Calculated properties

We ran CHGNet 0.3.0 (machine-learned potential) on Na2TaOsO6 (space group R-3) and found that its lowest zone-center optical phonon frequency (negative if imaginary) is 61.56 1/cm.
We ran PET-OMat-S (machine-learned potential) on GeSi3 (space group P-4m2) and found that its lowest zone-center optical phonon frequency (negative if imaginary) is 127.4 1/cm.
When YLuAl2O6 (space group I-42m) is calculated with PET-OMat-S (machine-learned potential), the lowest zone-center optical phonon frequency (negative if imaginary) is -197.3 1/cm.
When In3ScO6 (space group R3) is calculated with MACE-MPA-0+D3(BJ) (machine-learned potential), the lowest zone-center optical phonon frequency (negative if imaginary) is 128.3 1/cm.
When YPb2Ge2 (space group P-3m1) is calculated with PET-MAD-S 1.6 (machine-learned potential), the lowest zone-center optical phonon frequency (negative if imaginary) is 44.31 1/cm.
When Al4Se3S (space group P3m1) is calculated with PET-OMAD-S+D3(BJ) (machine-learned potential), the lowest zone-center optical phonon frequency (negative if imaginary) is -41.91 1/cm.
When rutile RuO2 is calculated with PBE, the lowest zone-center optical phonon frequency (negative if imaginary) is 183.1 1/cm.
When Sc3AlN4 (space group P4/mmm) (uniaxially strained by +1.2% along [110]) is calculated with PET-OMAD-S+D3(BJ) (machine-learned potential), the lowest zone-center optical phonon frequency (negative if imaginary) is 77.46 1/cm.
We ran MACE-MPA-0 (machine-learned potential) on InAlO3 (space group R-3) and found that its lowest zone-center optical phonon frequency (negative if imaginary) is 136.0 1/cm.
We ran r2SCAN+rVV10 on W2S3Se (space group P-3m1) and found that its lowest zone-center optical phonon frequency (negative if imaginary) is 16.45 1/cm.
When L10 TaIr is calculated with r2SCAN, the lowest zone-center optical phonon frequency (negative if imaginary) is 123.3 1/cm.
When CsRbO (space group F-43m) is calculated with PBEsol, the lowest zone-center optical phonon frequency (negative if imaginary) is 100.1 1/cm and the direction-averaged optical dielectric constant is 4.056.
When PbFeO2 (space group P4/mmm) is calculated with PET-OMat-S (machine-learned potential), the lowest zone-center optical phonon frequency (negative if imaginary) is -246.7 1/cm.
When YZnSn (space group Imma) is calculated with PET-OMat-S (machine-learned potential), the lowest zone-center optical phonon frequency (negative if imaginary) is -40.46 1/cm.
In experiments on NaBF4 (Cmcm), the refractive index is 1.3068 (orthorhombic, at 589 nm, greatest principal value). When ferruccite (NaBF4) is calculated with r2SCAN, the lowest zone-center optical phonon frequency (negative if imaginary) is 40.21 1/cm, the direction-averaged optical dielectric constant is 1.753 and the mean long-wavelength refractive index is 1.324.
When CuAlTe2 (space group I-42d) (uniaxial ε_[110] = +2.4%, ε⊥ = 0) is calculated with SevenNet-l3i5 (machine-learned potential), the lowest zone-center optical phonon frequency (negative if imaginary) is 58.44 1/cm.
When Ca2TiSnO6 (space group P4/mmm) is calculated with SevenNet-0 (machine-learned potential), the lowest zone-center optical phonon frequency (negative if imaginary) is -172.4 1/cm.
When MgSiN2 (space group R3m) is calculated with BLYP, the lowest zone-center optical phonon frequency (negative if imaginary) is 209.9 1/cm.
When CsCl-type RuAl (biaxially strained by +2.4% in the (001) plane) is calculated with LDA, the lowest zone-center optical phonon frequency (negative if imaginary) is 303.1 1/cm.
When IrCu3 (space group Fm-3m) is calculated with PBE, the lowest zone-center optical phonon frequency (negative if imaginary) is 137.7 1/cm.
When Hf2V2N3 (space group R3m) is calculated with MACE-MPA-0 (machine-learned potential), the lowest zone-center optical phonon frequency (negative if imaginary) is 75.67 1/cm.
We ran PBEsol on cubic Laves phase LaIr2 and found that its lowest zone-center optical phonon frequency (negative if imaginary) is 57.28 1/cm.
We ran MACE-MPA-0 (machine-learned potential) on LiBiO3 (space group C2/c) and found that its lowest zone-center optical phonon frequency (negative if imaginary) is -44.72 1/cm.
We ran PET-OMat-S (machine-learned potential) on ZrTa2W2Cr (space group C2/m) and found that its lowest zone-center optical phonon frequency (negative if imaginary) is 85.68 1/cm.